Computed values

Formula	Space group	Theory	Formation energy [eV per atom]	measured
CdGeP2 chalcopyrite	-	PET-OMAD-S (machine-learned potential)	-0.10	formation enthalpy = -97.2 kJ/mol
Ti6BAs2	P-62m	hybrid DFT (HSE06)	-0.93	-
CaTc2O8	P-3m1	r²SCAN+rVV10	-1.94	-
Ag2HPS4	P1	PET-MAD-S 1.6 (machine-learned potential)	-0.26	-
La4PdAg3	P4/mmm	DFT-PBEsol	-0.34	-
BaCaMo2O8	I-4	WC	-2.64	-
HfCu3S4	P-43m	DFT (r2SCAN)	-0.72	-
AgInS2	R3m	PET-OMat-S (machine-learned potential)	-0.36	-